According to LDA, Cd8Se3Te5 [Pm] (-3.6% uniaxial strain along [010], other dimensions held) has an energy relative to the unstrained structure of 10.34 meV/atom and a σ_uniaxial (tensile > 0) of -2.842 GPa.
According to PBE0@PBE, a sheet of AuBr (+2% biaxial strain in its plane) has a calculated E_g (direct) of 3.923 eV.
According to revTPSS, Ga2 O6 Sc1 Y1 [P-3m1] (+1.5% isotropic strain within the (10-10) plane) has a calculated E_gap of 2.64 eV.
At the MACE-MPA-0 (machine-learned potential) level, Cd2SnO4 [Fd-3m] shows an elastic Debye temperature θ_D of 309.6 K.
At the GGA-PBEsol level, Al1 Ni1 [P213] shows a density of states within about 0.2 eV of the Fermi energy of 0.292 states/eV per atom.
According to PET-OMat-S (machine-learned potential), ordered Zr0.5Hf0.5O2 [P-4m2] (+2% biaxial strain in (001), no Poisson relaxation) has an energy relative to the unstrained structure of 15.68 meV/atom and a mean in-plane stress σ_∥ (positive = tensile) of 10.49 GPa.
At the Stillinger-Weber (force field) level, Cd1 Hg1 Se1 Te1 [R3m] (-0.5% [0001] uniaxial strain) shows an energy relative to the unstrained structure of 0.138 meV/atom and a σ_uniaxial (tensile > 0) of -0.289 GPa.
According to MACE-MPA-0 (machine-learned potential), Hf1 N4 Nb2 Ti1 [Pmm2] has a lowest zone-center optical phonon frequency (negative if imaginary) of 124.8 cm^-1.
According to GGA-PBEsol, LiAuO [Cmme] (remark: without LO-TO splitting) has a top zone-centre optical mode of 722 cm^-1.
At the MS2 level, C2 Ge2 Si3 Sn1 [Pm] shows a density of states within about 0.2 eV of the Fermi energy of 0.221 states/eV per atom.
At the GGA-PBE level, Pt3NiGeSi3 [Pm] (at 12 GPa) shows a maximum distance from Ge to its first-shell neighbors of 2.718 angstrom and a volumetric strain of -6.087 %.
According to r2SCAN+rVV10, ordered AlSe0.75S0.25 [Cm] has a hole effective mass (harmonic mean over directions) of 0.543 m0.